DFT results

Formula & Space group & System & Theory & Result & experiment \\
\hline
CaPdSeO6 & P312 & neutral H_i defect, 27 atoms per supercell & AM05 & net spin moment of the cell 1 μB; largest spin moment on one atom 0.544 μB & - \\
MgYAu2 & P4/mmm & neutral Vac_Y defect, 32 atoms per supercell & LAK & density of states within about 0.4 eV of the Fermi level 0.449 states/eV per atom & - \\
Heusler MnCo2Ge & - & Pt_Ge defect, 1 of 8 replaced & vdW-DF & density of states within about 0.4 eV of the Fermi level 0.547 states/eV per atom; largest spin moment on one atom 2.993 μB & - \\
(100)-oriented silver sulphide surface & P2_12_12_1 & film 8.8 angstroms in thickness & r²SCAN+D3(BJ) & electron affinity 4.03 eV & Ag2S (P21/c): electron affinity 3.66 eV \\